DFT results

Sn$_{2}$SbSe in No. 123 by DFT (r2SCAN) → theoretical energy gap 0.0 eV
Ni$_{4}$Ta$_{2}$O$_{9}$ in No. 165 by hybrid DFT (HSE06) → theoretical energy gap 4.6 eV
ZnGeTeO$_{6}$ in No. 150 by DD-r2SCANH with spin-orbit coupling → theoretical energy gap 3.8 eV
KMgCrO4F in Pna21 by hybrid DFT (HSE06) → theoretical energy gap 4.2 eV
MgSb$_{2}$ in No. 14 by hybrid DFT (HSE06) → theoretical energy gap 1.1 eV
CaGa$_{2}$AlON$_{3}$ in No. 156 by DFT (r2SCAN) → theoretical energy gap 2.9 eV
YSbO$_{3}$ in No. 148 by vdW-DF-cx → theoretical energy gap 3.2 eV
NaBi$_{4}$Mg$_{2}$O$_{4}$F$_{9}$ in No. 9 by hybrid DFT (HSE06) → theoretical energy gap 4.4 eV